Task: estimate the HSE06@PBE result for a neutral O monovacancy (V_O) (site 4 of 4) in monoclinic LaTaO4 (24-atom cell).
Answer: calculated max. energy gap near E_F 3.776 eV and calculated energy separation between the highest filled and lowest empty states 1.517 eV

Q: What does MACE-MPA-0 (machine-learned potential) give for RuCoIr2Si8 (Cmmm, no. 65) (remark: doubtful: the cell and its end members may not have kept one structure)?
A: The mixing enthalpy with respect to Cmmm RuCo3Si8 and Cmmm RuIr3Si8 is 10.09 meV/atom.

Task: estimate the MACE-MPA-0 (machine-learned potential) result for GaAl2Sb3(010) (Cm, no. 8) (19.6 Å film).
Answer: surface energy σ 0.50 J/m2

Q: What does PET-MAD-S 1.6 (machine-learned potential) give for the (111) surface of NaTl-type LiZn (Fd-3m) (7.1 Å film)?
A: The surface energy σ is 0.68 J/m2.